Simulation summary

| Compound | Case | Functional | Remark | Result |
|---|---|---|---|---|
| surface reaction Ta(N(CH3)2)3(ads) → Ta(N(CH3)2)2(ads) + N(CH3)2(ads) on Al3Ta(110) with Al termination | - | optB88-vdW//rev-vdW-DF2 | the same calculation in rev-vdW-DF2 missed its lab check | ETS − EIS, with the adsorbed reactant as initial state 1.01 eV |
| Y,F-codoped t-ZrO2 (P42/nmc) with 3.12% Y on the cation sublattice and 1.56% F on the anion sublattice | fully relaxed Zr31YO63F supercell, one special quasi-random structure | PBEsol | the same calculation in r2SCAN+rVV10 missed its lab check | energy relative to the polar orthorhombic Pca2_1 phase 27.2 meV per formula unit |
| S at the Σ5 (001) twist grain boundary in fcc Rh | one solute atom per 0.72 nm² | RPBE | only its sign in r2SCAN was checked against measurements | ΔW_sep per solute atom (Rice-Wang), solute at the most stable site of either fracture surface, negative for embrittlement -2.57 eV |
| Pd adatom on free-standing graphene with a 21.8° tilt grain boundary of pentagon-heptagon pairs | - | r2SCAN+rVV10 | not checked against measurements; assumes that the spin changes freely | trans-sheet penetration energy barrier measured from the as-landed position 6.76 eV |
| amorphous HfO2 surface with an OH density of 6.7 nm⁻² | HfCl4 adsorbed on a full inhibitor layer of benzenethiol (bound by PhSH + OH* → C6H5S* + H2O; 4.2 per nm²), less one molecule per cell,, supercell area 1.19 nm², p_gas = 10 Pa | transition-state theory on ωB97M-V//r2SCAN+rVV10 | not checked against measurements; one patch of a glass that a learned potential made; with estimated vibrations | common logarithm of the fraction of sites occupied by the intact molecule at equilibrium at 250 °C, disregarding reactions -0.3 |
| gaseous CH2(SiCl3)2⁺ | doublet, cation of: bis(trichlorosilyl)methane | ωB97X-D3(BJ) | - | zero-point vibrational energy 1.082 eV |
| initially clean α-MoO3(010) surface with 1.5 O atoms per nm² each replaced by 2 F | periodic surface cell, 1.29 nm² in area | rev-vdW-DF2//r2SCAN+rVV10 | the slab may be too thin | change in vacuum level on surface modification, aligned to the potential in the slab interior -0.08 eV |
| Si(100)-(2×1), with one F on each dimer atom | etch step (*Si)2(*SiF)Si• + Cl2(g) → (*Si)2(*SiF)SiCl + Cl(g) (the dangling bond taking Cl from Cl2), 1.18 nm² cell | r2SCAN+rVV10 | not checked against measurements; other bonds change too; without the halogen atom's spin-orbit coupling | overall reaction energy, separated reactants to separated products -1.58 eV |
| gaseous N2H | name: diazenyl radical | CCSD(T)//ωB97X-D3(BJ) | the neutral has a lower form | adiabatic ionization energy 8.18 eV |
| monoclinic (P21/c) Hf0.5Zr0.5O2 with Y on 6.25% of the cation sites and compensating vacancies on 1.56% of the O sites | clamped to the polar phase's (111) plane at 0% biaxial strain, in its own lowest orientation, one quasi-random Hf15Zr15Y2O63 cell | r2SCAN+rVV10 | the monoclinic phase is strongly distorted | CN_eff(O) 3.2; average bond distance of O to its bonded neighbors 2.134 Å |
| NiAl(110) bearing 1.1 Br per nm² on the terrace | etch step *Al + *Br → AlBr(g) (the Al is an adatom, and takes Br from the terrace), periodic surface cell, 0.92 nm² in area | r2SCAN+rVV10 | - | q_Bader(Br, reacting atom) at the TS -0.68 e |
| wurtzite AlN with Mg on 12.5% of the cation sites and Ti on 12.5% of the cation sites | stress-free, one quasi-random Al36Mg6Ti6N48 cell | r2SCAN+rVV10 | - | mean basal-plane Born effective charge of Al (⊥ c) 2.61 e; mean BEC of Al along c 2.76 e; mean basal-plane Born effective charge of Ti (⊥ c) 3.41 e; mean BEC of Ti along c 3.75 e; mean basal-plane Born effective charge of Mg (⊥ c) 1.83 e; mean BEC of Mg along c 2.09 e |
| decomposition of surface-bound Al(CH3)2I to surface-bound Al(CH3)2 and iodine adatom on Cu(111) | - | harmonic transition-state theory on optB88-vdW//rev-vdW-DF2 | the same calculation in rev-vdW-DF2 missed its lab check on barriers; no saddle was found on the path | log10 of the forward rate coefficient in s⁻¹ at 200 °C 12.7; log10 of the forward rate coefficient in s⁻¹ at 300 °C 13.1; log10 of the forward rate coefficient in s⁻¹ at 400 °C 13.1; log10 of the backward rate constant in site⁻¹ s⁻¹ at 300 °C and unit coverages 13.1; log₁₀ of the surface reaction probability per collision from the gas phase at 300 °C 0.0 |
| the reaction AlH(CH3)Cl* → Al(CH3)Cl* + H* on Al/Co-terminated CoAl(110) | - | harmonic transition-state theory on r2SCAN+rVV10//rev-vdW-DF2 | the same calculation in rev-vdW-DF2 missed its lab check on barriers; the slab's lower magnetic state isn't used | log10 of the backward rate constant in site⁻¹ s⁻¹ at 300 °C and unit coverages 10.4; log₁₀ of the surface reaction probability per collision from the gas phase at 300 °C 0.0 |
| amorphous ternary oxide containing gallium and zinc in a mole ratio of 5 to 1 | Ga atom (bonded to 4 O at 1.83 to 1.88 Å), undefected host, quenched structure no. 2 | HSE06 on r2SCAN geometries | such values missed their lab check; a learned potential made the glass | C_Q(⁷¹Ga) 20.6 MHz |
| unsupported (111) nanosheet comprising 5 cationic layers of m-ZrO2 (P21/c) | NH3 adsorbed on both faces, 3 per 49 Å² on each | PBEsol on r2SCAN+rVV10 geometries | not checked against measurements; sensitive to the arrangement of H | absolute electrostatic potential energy difference between the vacuum regions on either side of the slab 0.00 eV |